Simulation summary

- Sr3Au2Sn in P4/mmm: r2SCAN+SOC density of electronic states g(E) within roughly 0.2 eV on either side of the Fermi level 0.547 states/eV per atom
- Te$_3$Ti$_2$ in #12: r2SCAN+SOC (remark: doubtful: it includes the strain energy of another functional's geometry) E$_{form}$ -0.81 eV atom⁻¹
- LaScCu4 in Cmmm, Ni substituting for Cu, 1 in 16: N12 (remark: doubtful: it includes the strain energy of another functional's geometry) substitution energy E$_{sub}$ -0.34 eV
- Ag$_2$Sn in #139: r2SCAN+SOC (remark: doubtful: it includes the strain energy of another functional's geometry) E$_{form}$ 0.09 eV atom⁻¹
- Ti2TaNb8 in C2/m: PBEsol bulk modulus B 168 GPa
- Au$_2$BiIn in #59: r2SCAN+rVV10 density of electronic states g(E) within roughly 0.4 eV on either side of the Fermi level 0.367 states/eV per atom
- NbTi$_8$ in #139, (110) face, 18.4 Å film: r2SCAN computed band gap 0.00 eV
- Ti2Ru5Al3 in P2/m, (110) surface, 5.5 Å film: r2SCAN computed band gap 0.00 eV
- AlPdTi in #194, (10-10) face, 3.8 Å film: r2SCAN mean NN distance 2.560 Å, slab thickness between the outermost nuclei 2.598 Å, minimum interatomic distance 2.512 Å
- Cs6K4CuAgSb4 in P2/m: PBEsol excess enthalpy over a mechanical mixture of R-3m Cs$_3$K$_2$AgSb$_2$ and R-3m Cs$_3$K$_2$CuSb$_2$ 0.808 meV atom⁻¹
- SrSiO3 in Pm-3m, Ir substituting for Si, 12.5% Ir: DD-r2SCANH (remark: doubtful: the cells may be in different spin or electronic states, so their differences needn't come from the stated change) computed largest energy gap near the Fermi level 2.731 eV, computed ε(lowest unoccupied) − ε(highest occupied) 2.327 eV, max. atomic spin moment m$_s$ 0.643 Bohr magnetons
- Sc$_8$Y in #139: PBEsol volume per atom 24.3 Å3/atom
- Au in R-3m, (0001) surface, 14.3 Å film: r2SCAN+SOC electron work function 5.22 eV; vs lab value: Au (phase not stated): work function = 5.1 eV (clean surface in vacuum)
- CaCu3AuAl8 in C2/m: r2SCAN ρ$_{calc}$ 5.248 g cm⁻³, mean NN distance 2.625 Å, cell parameter a 5.194 Å, unit-cell parameter b 12.55 Å, c lattice constant 6.745 Å, lattice parameter β (conventional cell) 112.2 degrees
- As$_5$Nb$_4$Rh$_5$ in #82, Sb$_{\mathrm{As}}$ (8-fold site), 1 in 15: PBEsol computed largest energy gap near the Fermi level 0.746 eV, computed ε(lowest unoccupied) − ε(highest occupied) 0.746 eV
- Fe$_4$Mo in #2: SOGGA density of electronic states g(E) within roughly 0.4 eV on either side of the Fermi level 0.757 states/eV per atom, spin polarisation of the electronic states near the Fermi level 3.73 %, max. atomic spin moment m$_s$ 2.237 Bohr magnetons
- cadmium indium oxide (CdIn$_2$O$_4$) in #141: DD-r2SCANH computed largest energy gap near the Fermi level 3.367 eV, computed ε(lowest unoccupied) − ε(highest occupied) 3.367 eV
- In2Ga2Al3As7 in Cm, P substituting for As (site 3 of 4), 1 in 14: HSE06 computed largest energy gap near the Fermi level 1.674 eV, computed ε(lowest unoccupied) − ε(highest occupied) 1.674 eV
- CuNi$_2$Sb, film with its surfaces parallel to the (110) planes, about 10 Å thick, with Ag for the outermost Cu: r2SCAN computed band gap 0.00 eV
- MgNbRuAl in F-43m, neutral Al-on-Nb antisite, 32-atom cell: SOGGA11-X (remark: doubtful: the moment doesn't fit the electron count, so bands are partly filled on this k-mesh) computed largest energy gap near the Fermi level 1.061 eV, computed ε(lowest unoccupied) − ε(highest occupied) 0.000 eV, total spin moment per cell 1.5 Bohr magnetons, max. atomic spin moment m$_s$ 0.193 Bohr magnetons
- AuRh$_2$Y$_5$ in #69, Pd$_{\mathrm{Au}}$, 1 in 4: PBEsol density of electronic states g(E) within roughly 0.4 eV on either side of the Fermi level 0.880 states/eV per atom
- ordered Ca$_3$Sn$_{0.25}$Si$_{0.75}$O in #6: PBEsol volume per atom 20.7 Å3/atom
- ordered Ba$_{0.8}$Sr$_{0.2}$Zn in #123: HSE12s density of electronic states g(E) within roughly 0.2 eV on either side of the Fermi level 0.727 states/eV per atom
- Mo$_2$Si$_5$Ti$_4$ in #15: r2SCAN cell parameter a 9.213 Å, unit-cell parameter b 16.46 Å, c lattice constant 5.017 Å